Formula  Space group  System  Functional  Remark  Substitution energy [eV]
Mn2ZnGa  P4/mmm  In substituting for Ga, 1 in 8  DFT-r2SCAN  -  0.7
Pt3Al  P4/mbm  Na substituting for Al, 1 in 8  BLYP  doubtful: it includes the strain energy of another functional's geometry  3.0